Computed values

[r2SCAN+rVV10] La4SnBi2 (001) (I-42d), terminated by a half layer of Bi, with 2 La beneath: workfunction = 3.2 eV